Computed values

ZrTaNb$_2$N$_4$ (P3m1, trigonal) by rVV10 -> average DOS within approximately ±0.2 eV of the Fermi level 0.232 states/eV per atom
FeCo$_4$Al$_3$ (P4/mmm, tetragonal) by GGA-PBEsol -> average DOS within approximately ±0.2 eV of the Fermi level 0.421 states/eV per atom, spin polarization near the Fermi level 20.25 %, Hill shear modulus 110.5 GPa, E$_{Hill}$ 279.4 GPa, elastic stiffness c11 299.1 GPa, elastic stiffness c12 142.4 GPa
CaCuSn (P4/nmm, tetragonal) by HISS+SOC -> average DOS within approximately ±0.2 eV of the Fermi level 0.411 states/eV per atom
TaVMoP3 (Cm) by SCAN -> average DOS within approximately ±0.2 eV of the Fermi level 0.442 states/eV per atom
NbMoSe$_3$Te (P3m1, trigonal) by PBEsol+SOC -> average DOS within approximately ±0.2 eV of the Fermi level 0.508 states/eV per atom
ZrV$_3$B$_4$ (Pmm2, orthorhombic) by GAM -> average DOS within approximately ±0.2 eV of the Fermi level 0.319 states/eV per atom
C15 NbCr$_2$, +0.8% [001] uniaxial strain by HISS+SOC -> average DOS within approximately ±0.2 eV of the Fermi level 0.558 states/eV per atom, strain energy E$_s$ -0.081 meV per atom, axial stress under uniaxial loading (tensile positive) -0.170 GPa
Pt$_2$Cu$_3$Al$_3$ (P-62m, hexagonal) by HSE -> average DOS within approximately ±0.2 eV of the Fermi level 0.221 states/eV per atom
Ru$_3$Al$_5$ (Amm2, orthorhombic), constrained to the Ag$_3$Al$_5$ lattice by HISS -> average DOS within approximately ±0.2 eV of the Fermi level 0.364 states/eV per atom
YPt (Pm-3m) by WC -> average DOS within approximately ±0.2 eV of the Fermi level 0.534 states/eV per atom, average electron speed at the Fermi level 8.190 10⁵ m/s
Au$_3$ZnAl$_2$ (P4/mmm, tetragonal) by DFT-LDA -> average DOS within approximately ±0.2 eV of the Fermi level 0.270 states/eV per atom
La4Fe2Zn2BC (I4/mmm) by r²SCAN -> average DOS within approximately ±0.2 eV of the Fermi level 0.722 states/eV per atom, spin polarization near the Fermi level -8.56 %, largest local spin magnetic moment μ$_{spin}$ 2.405 μB
HfTiWSi$_6$ (P2, monoclinic) by GGA-PBEsol -> average DOS within approximately ±0.2 eV of the Fermi level 0.253 states/eV per atom, Hill shear modulus 137.4 GPa, E$_{Hill}$ 326.7 GPa, Hill-averaged Poisson ratio 0.189, v$_L$ (polycrystal) 6.905 km/s, polycrystalline transverse sound velocity 4.277 km/s
Ru$_7$Al (Fm-3m, cubic) by PBEsol+SOC (remark: doubtful) -> average DOS within approximately ±0.2 eV of the Fermi level 1.154 states/eV per atom
BaAgZnAs$_2$ (I-4m2, tetragonal), constrained to the BaCuZnAs$_2$ lattice by MS-B86bl -> average DOS within approximately ±0.2 eV of the Fermi level 0.359 states/eV per atom
In$_4$NAs$_3$ (R3m, rhombohedral), biaxially strained by -1.6% in the (0001) plane by HSE -> average DOS within approximately ±0.2 eV of the Fermi level 0.066 states/eV per atom, strain energy E$_s$ 5.152 meV per atom, mean in-plane stress σ$_∥$ (positive = tensile) -2.079 GPa
Sc$_2$HfIn$_3$ (P4/mmm, tetragonal) by r²SCAN -> average DOS within approximately ±0.2 eV of the Fermi level 0.862 states/eV per atom, direction-averaged Drude plasma frequency 3.810 eV, basal-plane Drude plasma energy ħω_p 4.137 eV, c-axis Drude plasma frequency 3.053 eV, orientation-averaged ρλ product 15.32 10⁻¹⁶ Ω m², basal-plane ρλ 12.84 10⁻¹⁶ Ω m²
LaYPd4Al2 (P-6m2) by r²SCAN -> average DOS within approximately ±0.2 eV of the Fermi level 0.505 states/eV per atom
Sc$_2$RhSn (P4/mmm, tetragonal) by HSE -> average DOS within approximately ±0.2 eV of the Fermi level 0.363 states/eV per atom, average electron speed at the Fermi level 5.942 10⁵ m/s
Au (Fm-3m), +0.75% uniaxial strain along [111] by HSE -> average DOS within approximately ±0.2 eV of the Fermi level 0.235 states/eV per atom, average electron speed at the Fermi level 16.32 10⁵ m/s, strain energy E$_s$ 0.533 meV per atom, axial stress under uniaxial loading (tensile positive) 0.954 GPa
Zr3CN (R32) by HSE -> average DOS within approximately ±0.2 eV of the Fermi level 0.601 states/eV per atom
Pd$_7$Ni (Fm-3m, cubic) by optB86b-vdW+SOC -> average DOS within approximately ±0.2 eV of the Fermi level 1.889 states/eV per atom, largest local spin magnetic moment μ$_{spin}$ 0.925 μB, maximum absolute site-resolved orbital moment m$_{orb}$ 0.107 μB
Zr2N (P42/mnm) by OFR2 -> average DOS within approximately ±0.2 eV of the Fermi level 0.472 states/eV per atom
Cu$_8$Co (I4/mmm, tetragonal) by optPBE-vdW -> average DOS within approximately ±0.2 eV of the Fermi level 0.609 states/eV per atom, spin polarization near the Fermi level -50.58 %, largest local spin magnetic moment μ$_{spin}$ 1.294 μB